{"compound": "V3Mo3N4", "space_group": "P4mm", "method": "PET-OMat-S (machine-learned potential)", "ΔEf [eV/atom]": -0.69}
{"compound": "Ba5Se4Te", "space_group": "Immm", "system": "on the lattice of Pb5Se4Te", "method": "SCAN+rVV10", "calculated energy band gap [eV]": 1.37}
{"compound": "Al3InN3P", "space_group": "Pm", "system": "-2.25% equibiaxial strain in (001), other strain components zero", "method": "rMGGAC", "calculated minimum direct band gap [eV]": 0.663}
{"compound": "Ga2ScMg", "space_group": "P4/mmm", "method": "r2SCAN+D3(BJ)-ATM", "ΔEf [eV/atom]": -0.52}
{"compound": "CoIrTiGe", "space_group": "I-4m2", "system": "+2% strain along [001], no Poisson relaxation", "method": "hybrid DFT (HSE06)", "calculated energy band gap [eV]": 0.00}
{"compound": "ordered In0.2Ga0.8P", "space_group": "R3m", "system": "ε_[0001] = -1%, uniaxial", "method": "MACE-MPA-0 (machine-learned potential)", "strain energy Es [meV/atom]": 0.841, "uniaxial stress (tension positive) [GPa]": -1.221}
{"compound": "ZrCu2Sr2Se5", "space_group": "C2/m", "method": "MACE-MPA-0 (machine-learned potential)", "lowest q = 0 optical phonon frequency ν_opt (minus sign if imaginary) [1/cm]": 46.91}
{"compound": "ZnMg2O3", "space_group": "Immm", "system": "ε_[001] = +0.8%, uniaxial", "method": "DFT-PBEsol", "calculated energy band gap [eV]": 2.79}
{"compound": "CuRb5SbAs", "space_group": "R3m", "method": "DFT (r2SCAN)", "lowest q = 0 optical phonon frequency ν_opt (minus sign if imaginary) [1/cm]": 36.94}
{"compound": "Au3VSe4", "space_group": "P-43m", "method": "DFT (LDA)", "cell volume per atom [Å^3/atom]": 25.6}
{"compound": "Sn2HfSe6", "space_group": "C2/m", "method": "MACE-MPA-0 (machine-learned potential)", "remark": "doubtful: it includes the strain energy of another functional's geometry", "ΔEf [eV/atom]": -0.65}
{"compound": "Ru2BaO6", "space_group": "P-31m", "method": "DFT (r2SCAN)", "density of states N(E) averaged over approximately EF ± 0.4 eV [states/eV per atom]": 0.570}
{"compound": "Ga6InN7", "space_group": "R3m", "method": "PET-OMAD-S (machine-learned potential)", "elastic constant C44 [GPa]": 74.77, "isotropic Poisson ratio (VRH)": 0.277, "calculated Vickers hardness (empirical relation) [GPa]": 13.34, "longitudinal wave speed cL in a polycrystal [km/s]": 6.763, "isotropic aggregate VS [km/s]": 3.754, "Debye temperature from elastic constants [K]": 544.5}
{"compound": "AlLiSe2", "space_group": "P-3m1", "method": "TASK", "average electron effective mass [m_0]": 0.39}
{"compound": "Sn3GeO8", "space_group": "C2/m", "method": "DFT (r2SCAN)", "lowest q = 0 optical phonon frequency ν_opt (minus sign if imaginary) [1/cm]": 124.6, "mean κ_lat (T = 300 K) [W/mK]": 26.60, "lattice thermal conductivity (κxx + κyy + κzz)/3 at room temperature with one isotope per element [W/mK]": 27.66}
{"compound": "PtCo3N", "space_group": "Pm-3m", "system": "-2% biaxial strain parallel to (001)", "method": "DFT (LDA)", "total magnetic moment per atom [μ_B/atom]": 0.99}
{"compound": "Zr2SSe2Te", "space_group": "P3m1", "method": "BEEF-vdW", "cell volume per atom [Å^3/atom]": 28.2}
{"compound": "Hg3MgSSe2Te", "space_group": "Cm", "system": "-2.4% biaxial strain parallel to (100)", "method": "DFT (r2SCAN)", "lowest q = 0 optical phonon frequency ν_opt (minus sign if imaginary) [1/cm]": 17.74}
{"compound": "AsSCl", "space_group": "P2_1/m", "method": "r2SCAN+D3(BJ)", "cell volume per atom [Å^3/atom]": 23.4}
{"compound": "HfRhPt", "space_group": "Imm2", "method": "DFT-PBEsol", "isotropic Poisson ratio (VRH)": 0.362, "longitudinal wave speed cL in a polycrystal [km/s]": 4.265, "isotropic aggregate VS [km/s]": 1.985, "Debye temperature from elastic constants [K]": 263.2}
{"compound": "Ti2Si3C5", "space_group": "P3m1", "method": "DFT-PBEsol", "average electron effective mass [m_0]": 0.86}
{"compound": "NiRu3", "space_group": "P-6m2", "method": "r2SCAN+rVV10", "basal-plane resistivity scaling figure of merit (ρ0λ) [10⁻¹⁶ Ω m²]": 5.326, "c-axis resistivity–mean free path product [10⁻¹⁶ Ω m²]": 7.982}
{"compound": "AgCoNb", "space_group": "P6_3/mmc", "method": "MACE-MPA-0 (machine-learned potential)", "Voigt–Reuss–Hill shear modulus [GPa]": 24.81, "polycrystalline Young's modulus (Hill) [GPa]": 71.01, "elastic constant C11 [GPa]": 217.7, "elastic constant C12 [GPa]": 192.7, "elastic constant C13 [GPa]": 98.88, "elastic constant C33 [GPa]": 327.2}
{"compound": "CdCu2GeSeTe3", "space_group": "Cm", "method": "MACE-MPA-0 (machine-learned potential)", "ΔEf [eV/atom]": -0.24}